Mg14AlBi (space group Amm2) by DFT (r2SCAN) → unsigned quadrupole coupling constant (QCC) of Bi 117 MHz, highest Bi NQR frequency 19.1 MHz
SrLa2RhO6 (space group P21/c) by DFT (r2SCAN) → unsigned quadrupole coupling constant (QCC) of La 75.0 MHz, highest La NQR frequency 15.3 MHz, V_zz(Rh) -17.5 ×10²¹ V/m², EFG asymmetry parameter η at the Rh site 0.26
SrTcO3 (space group Imma) by DFT (r2SCAN) → unsigned quadrupole coupling constant (QCC) of Tc 1.67 MHz, highest Tc NQR frequency 0.277 MHz
orthorhombic MgMnTiS4 (space group #74) by DFT (r2SCAN) → unsigned quadrupole coupling constant (QCC) of Mn 20.3 MHz, highest Mn NQR frequency 5.98 MHz, V_zz(Ti) 1.19 ×10²¹ V/m², EFG asymmetry parameter η at the Ti site 0.60, unsigned quadrupole coupling constant (QCC) of Ti 7.08 MHz, highest Ti NQR frequency 1.46 MHz
tetragonal LaMgSi2 (space group #141) by DFT (r2SCAN) → unsigned quadrupole coupling constant (QCC) of Mg 1.69 MHz, highest Mg NQR frequency 0.484 MHz
triclinic C12H14Cl2N2OSZn (space group #2) by r2SCAN+rVV10 → unsigned quadrupole coupling constant (QCC) of O 10.4 MHz, highest O NQR frequency 3.12 MHz, V_zz(S) -20.8 ×10²¹ V/m², EFG asymmetry parameter η at the S site 0.42, unsigned quadrupole coupling constant (QCC) of S 34.9 MHz, highest S NQR frequency 18.0 MHz
rhombohedral CsK2Cu3P2 (space group #166) by r2SCAN+rVV10 → unsigned quadrupole coupling constant (QCC) of K 1.38 MHz, highest K NQR frequency 0.690 MHz, V_zz(Cu) -10.0 ×10²¹ V/m², EFG asymmetry parameter η at the Cu site 0.02, unsigned quadrupole coupling constant (QCC) of Cu 53.3 MHz, highest Cu NQR frequency 26.6 MHz
tetragonal Cr2NiRh5 (space group #139) by DFT (r2SCAN) → unsigned quadrupole coupling constant (QCC) of Ni 4.90 MHz, highest Ni NQR frequency 2.45 MHz
Li6Gd2UN6 (space group P-31m) by DFT (r2SCAN) → unsigned quadrupole coupling constant (QCC) of Gd 404 MHz, highest Gd NQR frequency 202 MHz, V_zz(N) -0.73 ×10²¹ V/m², EFG asymmetry parameter η at the N site 0.74, unsigned quadrupole coupling constant (QCC) of N 0.363 MHz, highest N NQR frequency 0.339 MHz
Pd7CuSb2 (space group I4/mmm) by DFT (r2SCAN) → unsigned quadrupole coupling constant (QCC) of Sb 112 MHz, highest Sb NQR frequency 33.6 MHz
monoclinic MgZn2Br6 (space group #15) by r2SCAN+rVV10 → unsigned quadrupole coupling constant (QCC) of Zn 6.30 MHz, highest Zn NQR frequency 1.88 MHz
orthorhombic calcium magnesium oxide (space group #59) by DFT (r2SCAN) → unsigned quadrupole coupling constant (QCC) of Mg 7.53 MHz, highest Mg NQR frequency 2.17 MHz
monoclinic Ca2ScSbO6 (space group #11) by DFT (r2SCAN) → unsigned quadrupole coupling constant (QCC) of Sb 214 MHz, highest Sb NQR frequency 64.1 MHz
monoclinic Na2MnSn2S6 (space group #12) by DFT (r2SCAN) → unsigned quadrupole coupling constant (QCC) of Mn 13.5 MHz, highest Mn NQR frequency 4.05 MHz, V_zz(Sn) 3.15 ×10²¹ V/m², EFG asymmetry parameter η at the Sn site 0.09
NaMo(SO4)2 (space group P-3) by r2SCAN+U → unsigned quadrupole coupling constant (QCC) of Mo 1.86 MHz, highest Mo NQR frequency 0.559 MHz, V_zz(S) -3.72 ×10²¹ V/m², EFG asymmetry parameter η at the S site 0.00, unsigned quadrupole coupling constant (QCC) of S 6.24 MHz, highest S NQR frequency 3.12 MHz
orthorhombic Mg4In2Bi (space group #63) by DFT (r2SCAN) → unsigned quadrupole coupling constant (QCC) of Bi 488 MHz, highest Bi NQR frequency 81.3 MHz